Task: estimate the r2SCAN result for ScReC2 (P63/mmc).
Answer: shear modulus 197 GPa and Young's modulus 481 GPa

Task: estimate the r2SCAN result for Pb4ScNb3O13 (R3m).
Answer: volume 14.4 Å³/atom

In experiments on ZnTa2O6 (Pbcn), the band gap is 4.36 eV.
Q: What does HSE06 give for orthorhombic ZnTa2O6?
A: The calculated least direct gap is 5.57 eV and the calculated band gap with spin-orbit coupling is 5.45 eV.

Task: estimate the r2SCAN result for interstitial C in PdPt5 (Cmmm).
Answer: binding energy of one added C atom -1.47 eV, volume that one added C atom takes up 8.7 Å³ and change of the cell's net moment with one C atom added -3.54 μB

Q: What does HSE06 give for Sc2TiO5 (Cmcm)?
A: The formation energy is -3.54 eV/atom.

Task: estimate the PET-MAD corrected by r²SCAN+rVV10, by classical dynamics result for Ba3TaF11 (Cmc21) (element: F, temperature: 800, vacancies: 0) (remark: an upper limit).
Answer: log10 of F's tracer diffusion coefficient (or its upper limit) at 800 K in the perfect crystal, in dynamics under a potential corrected by DFT -6.98 cm²/s and log ionic conductivity of F (or its upper limit) at 800 K in the perfect crystal -2.45 log₁₀ of S/cm

Q: What does the study of a defect (r²SCAN, against HSE06's band edges) give for Co on Zn's site in CaZnGeO4 (Pnma)?
A: The defect's formation energy in mid-gap, under the growth that favours it is 0.01 eV.

Q: What does HSE06 give for Mg4Ti3O10 (I41/a)?
A: The volume is 11.0 Å³/atom.

Task: estimate the r2SCAN result for Si4SeS7 (C2).
Answer: density 2.34 g/cm³, energy above competing phases 40 meV/atom and cohesive energy 4.18 eV/atom

Task: estimate the r2SCAN result for Zr5Ir3Au7(010) (Cmcm).
Answer: surface energy 1.74 J/m2

Task: estimate the r²SCAN+U+rVV10 result for CuCrO4(011) (P21/m).
Answer: surface energy 0.59 J/m2

Task: estimate the PBEsol result for Hf3Zr7TlC9Sb (P3m1).
Answer: mean surface energy of the equilibrium shape 0.62 J/m², share of the equilibrium shape on its main form of face 84 %, flatness of the equilibrium shape 10.11 and elongation of the equilibrium shape 1